First-principles data

- cubic titanium(IV) carbide, +2% [001] uniaxial strain: GFN1-xTB (tight binding) lowest ω_opt(Γ) (< 0 if imaginary) 322.2 cm⁻¹
- cubic Cs2CuInBr6 [Fm-3m]: PBE lowest ω_opt(Γ) (< 0 if imaginary) -58.76 cm⁻¹
- tetragonal ZnSnO2 [I4mm]: PBE+D3(BJ) lowest ω_opt(Γ) (< 0 if imaginary) 147.4 cm⁻¹
- orthorhombic zirconium(IV) silicate [Cmmm], at the lattice parameters of GeSiO4: PET-MAD-S 1.6 (machine-learned potential) lowest ω_opt(Γ) (< 0 if imaginary) -196.1 cm⁻¹
- cubic AgWO3 [Pm-3m]: PBEsol lowest ω_opt(Γ) (< 0 if imaginary) 77.21 cm⁻¹
- AlN [F-43m], -1% uniaxial strain along [001]: PBE lowest ω_opt(Γ) (< 0 if imaginary) 635.7 cm⁻¹, average electronic part of the relative permittivity 4.613, directionally averaged long-wavelength refractive index 2.148, signed birefringence (n_ε − n_ω) 0.003 [measured: unstrained AlN (P63mc): refractive index = 2.15 (at 413.3 nm); unstrained AlN (zinc blende, F-43m): electronic permittivity = 4.2]
- tetragonal B3P2As [I-4m2], +1% [100] uniaxial strain, lateral dimensions fixed: PBEsol lowest ω_opt(Γ) (< 0 if imaginary) 208.6 cm⁻¹
- Cr2Ga [I4/mmm], on the lattice of Cr2Al: SevenNet-l3i5 (machine-learned potential) lowest ω_opt(Γ) (< 0 if imaginary) 103.7 cm⁻¹
- rhombohedral diantimony triselenide: LDA lowest ω_opt(Γ) (< 0 if imaginary) 57.50 cm⁻¹
- hcp gold [P6_3/mmc], (11-20)-plane biaxial strain: +0.5%: EAM (force field) lowest ω_opt(Γ) (< 0 if imaginary) 47.87 cm⁻¹
- LuMg3 [Pm-3m]: PBEsol lowest ω_opt(Γ) (< 0 if imaginary) 150.6 cm⁻¹
- trigonal InAlPSb [P3m1]: PBE lowest ω_opt(Γ) (< 0 if imaginary) 49.10 cm⁻¹
- trigonal InAl2As3 [P3m1], +2.4% [0001] uniaxial strain: SevenNet-l3i5 (machine-learned potential) lowest ω_opt(Γ) (< 0 if imaginary) 52.32 cm⁻¹
- spinel cadmium thiochromite [Fd-3m], (001)-plane biaxial strain: -1%: PBE lowest ω_opt(Γ) (< 0 if imaginary) 92.10 cm⁻¹
- Ta2WCN2 [Pm]: PET-OMat-S (machine-learned potential) lowest ω_opt(Γ) (< 0 if imaginary) 141.2 cm⁻¹
- InP [P63mc], on the lattice of InAs: PBEsol lowest ω_opt(Γ) (< 0 if imaginary) 55.63 cm⁻¹